Compound; Space group; Functional; Result
BaCdOS; P6_3mc, No. 186; DFT (r2SCAN); volume 23.9 Å³ per atom
CaCdSi2N4; I-4, No. 82; DFT (PBEsol); "hole mass (harmonic mean over directions) 1.302 m_e; shear modulus (Hill average) 73.21 GPa; Young's modulus (Hill average) 190.6 GPa; elastic constant C11 310.5 GPa; elastic constant C12 93.50 GPa"